First-principles data

Within DD-PBE0 on HSE06 geometries, the Ru_Zr defect in m-ZrO₂ (charge -1, spin 1/2, about C1 symmetry, nucleus: Zr with 7 O at 2.05 to 2.27 Å, 3.17 Å from the atom with the most spin) (remark: not checked against measurements) is found to have a quadrupole coupling eQVzz/h of ⁹¹Zr of -20.9 MHz.
The (Sc_Hf–V_O) defect complex in HfZrO₄ in Pc (polar orthorhombic phase, Hf and Zr in alternate (001) planes, charge 0, spin 1/2, on the O site with 2 Hf and 1 Zr at a mean 2.11 Å, about C1 symmetry, nucleus: Zr with 6 O at 2.02 to 2.22 Å, with the most spin) was studied in hybrid DFT (HSE06), where its quadrupole coupling eQVzz/h of ⁹¹Zr equals -60.0 MHz, its field-gradient asymmetry η equals 0.22, its net spin on the atom (in its Voronoi cell) equals 0.246 electrons, its net s spin on the atom (in its PAW sphere) equals 0.022 electrons, its net p spin on the atom (in its PAW sphere) equals 0.005 electrons and its net d spin on the atom (in its PAW sphere) equals 0.095 electrons.